Calculated properties

Within AM05, Cl8KPb2Rb2 [P-1] (remark: doubtful: the average over energy may be far from the value at the Fermi level itself, and can even change the other way) is found to have a N(E) within ~0.4 eV of EF of 0.328 states/eV per atom.
C3Si2Ta [P3m1] (at 6 GPa) was studied in PBEsol+SOC, where its N(E) within ~0.4 eV of EF equals 0.209 states/eV per atom.
PtS3SeV [P3m1] (spins ferromagnetic) was studied in DFT-LDA, where its N(E) within ~0.4 eV of EF equals 0.465 states/eV per atom, its spin polarization around the Fermi energy equals 38.40 % and its largest local magnetic moment (spin contribution) equals 0.897 μB.
AgAu2CuNi4Pb8 [C2/m] (at 3 GPa) was studied in HISS, where its N(E) within ~0.4 eV of EF equals 0.384 states/eV per atom.
AgCu4Ga2LiS8 [Amm2] (at 15 GPa) was studied in DFT (PBEsol), where its N(E) within ~0.4 eV of EF equals 0.490 states/eV per atom.
Ir2Tl5 [C2/c] was studied in HSE06 hybrid DFT, where its N(E) within ~0.4 eV of EF equals 0.404 states/eV per atom.
GeMo2Nb4Si3 [Immm] was studied in vdW-DF3-opt2, where its N(E) within ~0.4 eV of EF equals 0.645 states/eV per atom.
Ba3SrFe2Se9 [P3m1] was studied in DFT (PBEsol) (remark: not the ground state), where its N(E) within ~0.4 eV of EF equals 0.692 states/eV per atom and its largest local magnetic moment (spin contribution) equals 2.754 μB.